At the GGA-PBE level, Si$_2$GeSn (R3m) shows a density of states within about 0.2 eV of the Fermi level of 0.056 states/eV per atom. At the r²SCAN level, NaLaZr2O6 (Pmm2) shows an electron effective mass of 0.95 m_e.